According to optB88-vdW//rev-vdW-DF2, the reaction Ti(N(CH3)2)Cl* → TiCl* + N(CH3)2* on Al-terminated γ-TiAl(110) (remark: the same calculation in rev-vdW-DF2 missed its lab check) has an activation barrier from the adsorbed reactant of 1.11 eV.
According to scalar-relativistic LDA, an isolated pair of neutral O and Mg atoms (lowest electronic state found, relative to the separate atoms) (remark: not checked against measurements) has an interaction energy (0.7 Å apart) of 85.83 eV, an interaction energy (0.8 Å apart) of 55.18 eV, an interaction energy (0.9 Å apart) of 36.47 eV, an interaction energy (1 Å apart) of 22.72 eV, an interaction energy (1.1 Å apart) of 12.54 eV and an interaction energy (1.2 Å apart) of 5.623 eV.
According to ωB97M-V//ωB97X-D3(BJ), gaseous Fe(CO) (name: carbonyliron) (remark: not checked against measurements; a ground state's spin is unsure; the neutral has a lower form) has a vertical ionization energy of 6.32 eV.
At the r²SCAN+rVV10 level, Al-doped tetragonal (P42/nmc) ZrO2 with Al on 6.25% of cation sites and compensating vacancies on 1.56% of O sites (on a (111) polar-phase template at +3% epitaxial strain, in its own energetically favored orientation, one Zr30Al2O63 quasirandom configuration) (remark: the tetragonal cell is distorted, and is tetragonal only on average) shows a mean Bader charge of Al of 2.59 e, a mean Bader charge of Zr of 2.69 e and a mean Bader charge of O of -1.36 e.
At the r²SCAN+rVV10//rev-vdW-DF2 level, the reaction cyclo[C(CCH)CHCHCHCHCH]* → cyclo[C(CCH)CCHCHCHCH]* + H* on Mo(110) precovered with 10.7 O per nm² (slab cell with a surface area of 1.12 nm²) (remark: not checked against measurements; the layer rearranges into a higher form than its reference, and a lower one may exist; the layer rearranges into a lower form than its reference; the layer has a lower arrangement that the search missed) shows a reaction energy (each species adsorbed separately) of 0.29 eV.
According to transition-state theory on optB88-vdW//r²SCAN+rVV10, aniline adsorbed on Si-H-terminated α-cristobalite SiO2(101) (4.9 groups/nm²) (in-plane cell area 1.63 nm²) (remark: not checked against measurements) has a log10 of the rate constant of molecular desorption in s⁻¹ (150 °C) of 11.0, a log10 of the rate constant of molecular desorption in s⁻¹ (250 °C) of 12.1 and a log10 of the rate constant of molecular desorption in s⁻¹ (350 °C) of 12.8.
According to TASK, cubic Al3Zr (remark: not checked against measurements) has a product ρλ of resistivity and mean free path (constant mean free path) of 10.2 ×10⁻¹⁶ Ω m².
At the optB88-vdW//rev-vdW-DF2 level, the reaction AlH(Me-amd)* → AlH* + Me-amd* on Rh(111) (Me-amd: N,N'-dimethylacetamidinate) (remark: the same calculation in rev-vdW-DF2 missed its lab check; DFT didn't follow the whole path) shows an activation barrier from the adsorbed reactant of 0.77 eV.
According to PBE0-D3(BJ)/SMD//B3LYP-D4, the hydrolysis of the Ge–H bond in the germanium cluster model GeH(GeH3)2–H in aqueous solution (no further explicit waters, etchant at 1 mol/L, direct path with no adduct) (remark: this method missed its lab check) has a Gibbs energy of the reactant complex relative to the separated reactants (25 °C) of 10.5 kJ/mol, a Gibbs energy of the transition state relative to the separated reactants (Ge-O forms, Ge-H breaks and H transfer, 25 °C) of 206.0 kJ/mol and a Gibbs energy of the product complex relative to the separated reactants (25 °C) of 22.9 kJ/mol.
At the LC-ωPBE-D3(BJ)/SMD//B3LYP-D4 level, the rupture of the Ge–H bond in Ge(GeH3)2(OH)-H (a cluster representing germanium) on reaction with HF2⁻ in aqueous medium (extra explicit waters: 3, etchant: 1 M, mechanism: associative) (remark: this method missed its lab check; ωB97M-V's barriers for Ge and SiGe are far above those from measured etch rates) shows a Gibbs energy barrier at 25 °C (largest rise from the reactants or any minimum reached first) of 125.6 kJ/mol and a log10 of the Eyring rate per bond in s⁻¹ (25 °C, 1 mol/L of etchant) of -9.2.
According to ωB97M-V//ωB97X-D3(BJ), the reaction HfHF⁺(g) → HfH(g) + F⁺(g) (remark: not checked against measurements) has a dissociation energy at 0 K of 16.97 eV.
At the HISS level, a single H2O inserted into amorphous In-Ga-Zn oxide (5:1:3 cation ratio) as an intact molecule or an OH pair (at a site beside a void where it rests at charge 0 as two hydroxyls, with O bonded to In at 2.09 Å, In at 2.21 Å, and O bonded to Zn at 2.06 Å, In at 2.16 Å, In at 2.45 Å) (remark: a learned potential made the glass; not checked against measurements, and a related check on crystals missed; one site in one model; includes a lasting rearrangement of the glass) shows an energy as two hydroxyls less that as the whole molecule of -1.22 eV.